bare TiN(100) versus amorphous SiO2 with 4.1 OH per nm², initial uptake of MoCl5 after the inhibitor 3-hexyne (100 Pa; a full layer wherever it stays), precursor at 10 Pa / transition-state theory on rev-vdW-DF2//r2SCAN+rVV10 (no better than guessing on published processes) (remark: this method missed its lab check on sticking probabilities; first steps on ideal surfaces, not a film's selectivity; one patch of a glass that a learned potential made; the slab has a lower form; this approach missed its lab check on selectivity; uptake on SiO2 may be too low; uptake on TiN(100) is rough) / decimal log of the ratio of uptake rates on TiN(100) and on SiO2 at 250 °C 2.0 / decimal log of the ratio of uptake rates on TiN(100) and on SiO2 at 550 °C 2.8